Compound & Symmetry & Case & Method & Result \\
\hline
Cu13CrGe3S16 & P-43n & - & DFT-r2SCAN & mean Bader basin volume (Cu) 13.2 Å³; mean Bader basin volume (Cr) 9.6 Å³; mean Bader basin volume (Ge) 13.1 Å³; mean Bader basin volume (S) 22.4 Å³ \\
Pt2GeO6 & C2/m & - & r2SCAN+rVV10 & field gradient Vzz (Ge) 7.80 ×10²¹ V/m²; field gradient's asymmetry (Ge) 0.50; quadrupole coupling size (Ge) 37.0 MHz; highest NQR line (Ge) 6.04 MHz \\
Hg3Tl & Pm-3m & - & DFT-r2SCAN & reflectance (450 nm) 65 %; reflectance (550 nm) 45 %; reflectance (633 nm) 39 %; reflectance (650 nm) 41 % \\
SrCu5In & I-4m2 & - & DFT-r2SCAN & mean Bader basin volume (Sr) 16.8 Å³; mean Bader basin volume (Cu) 15.8 Å³; mean Bader basin volume (In) 18.8 Å³ \\
V12Pt3Ga & Pmmm & - & DFT-r2SCAN & states at the Fermi level 0.94 per eV per atom \\
Mn2NbGa & P4/mmm & - & DFT-r2SCAN & nearest neighbours (Mn–Ga) 2.69 Å; nearest neighbours (Mn–Nb) 2.69 Å \\
LaYAl6 & R3m & - & DFT-r2SCAN & width of hyperbolic range 0.00 eV; mean interband ε2 from 800 to 2500 nm 39 \\
Bi2SbS4Br & C2/m & - & r2SCAN+rVV10 & mean Bader charge (Bi) 1.39 e; mean Bader charge (Sb) 1.30 e; mean Bader charge (S) -0.87 e; mean Bader charge (Br) -0.62 e \\
AgPS2 & C2/c & - & r2SCAN shifted to the HSE06 gap & calculated onset above band gap 0.25 eV; onset of direct absorption at 10 per μm 2.86 eV; direct absorption at 589 nm 0.00 per μm; efficiency of an ideal solar cell 0.5 μm thick by direct absorption 9.4 % \\
IrPd2Al2 & Cmmm & 193Ir Mössbauer spectroscopy & DFT-r2SCAN & isomer shift against Ir metal (Ir) -0.37 mm/s \\
PbMgIn2Br6 & R3 & - & DFT-HSE06 & calculated least direct gap 3.51 eV; calculated band gap with spin-orbit coupling 3.06 eV; calculated least direct gap with spin-orbit coupling 3.17 eV \\
ScPd4Zn3 & R-3m & - & DFT-r2SCAN & plasma frequency 5.64 eV; rms Fermi velocity 6.20 ×10⁵ m/s; resistivity times mean free path 9.96 ×10⁻¹⁶ Ω m²; lowest plasma frequency 4.93 eV; highest plasma frequency 5.97 eV; resistivity times mean free path along best axis 9.07 ×10⁻¹⁶ Ω m² \\
Ca2Y2Zn3 & R-3m & - & DFT-r2SCAN & electrons per atom (filled shells, Y 4d) 2.7; band centre from the Fermi level (filled shells, Y 4d) -1.54 eV; electrons per atom (filled shells, Zn 3d) 10; band centre from the Fermi level (filled shells, Zn 3d) -7.20 eV \\
KLiYCl5 & C2/c & - & DFT-HSE06 & calculated least direct gap 6.27 eV; calculated band gap with spin-orbit coupling 6.26 eV \\
PtAgIn4 & P4/mmm & - & DFT-r2SCAN & absorption of a small sphere in water (400 to 700 nm) 13 μm²/μm³; absorption of a small sphere in water (700 to 1350 nm) 3.8 μm²/μm³ \\
K2MgRh2O6 & R-3 & - & DFT-r2SCAN & magnetisation 0.16 T; spin polarisation at Fermi level -100 % \\
ZrRhZn2 & Pmmn & - & DFT-r2SCAN & elastic constant (C44) 80.7 GPa; elastic constant (C55) 38.8 GPa; elastic constant (C66) 57.7 GPa \\
Na2CdRhF8 & Cmmm & - & r2SCAN shifted to the HSE06 gap & refractive index at 589 nm (along a) 1.64; refractive index at 589 nm (along b) 1.55; refractive index at 589 nm (along c) 1.59 \\
Pd5In3 & Pbam & - & DFT-r2SCAN & elastic constant (C44) 36.9 GPa; elastic constant (C55) 38.9 GPa; elastic constant (C66) 20.1 GPa \\
Cs4RbNp3O12 & I4/mmm & - & r2SCAN+U & mean Bader charge (Cs) 0.86 e; mean Bader charge (Rb) 0.88 e; mean Bader charge (Np) 2.86 e; mean Bader charge (O) -1.07 e \\
Sc2Rh5Ir & Pbam & - & DFT-r2SCAN & mean Bader basin volume (Sc) 9.1 Å³; mean Bader basin volume (Rh) 16.4 Å³; mean Bader basin volume (Ir) 18.3 Å³ \\
Hf4C2Te & R-3m & - & DFT-r2SCAN & unscreened plasma energy of free electrons 3.12 eV; least unscreened plasma energy over polarisations 2.01 eV; lowest plasmon 19.49 eV; plasmonic quality −ε1/ε2 at 633 nm 0.20; sunlight absorbed by an opaque piece 49 %; daylight through a 10 nm film 41 % \\
SrCu2GeS4 & I-42m & - & DFT-r2SCAN & calculated least direct gap 1.13 eV \\
SrRh2Si2 & Fddd & - & DFT-r2SCAN & interband ε2 (0.5 eV) 53; interband ε2 (0.75 eV) 37; interband ε2 (1 eV) 31; interband ε2 (1.25 eV) 23; interband ε2 (1.5 eV) 13; interband ε2 (2 eV) 8.1 \\